Formula & Space group & Theory & V/N [Å^3/atom] \\
\hline
monoclinic Lu-Zr-Pt-Au compound LuZrPt$_3$Au & Cm, monoclinic & DFT (PBE) & 18.7 \\
trigonal Ca$_4$SbAsSe & P3m1, trigonal & SevenNet-0 (machine-learned potential) & 33.2 \\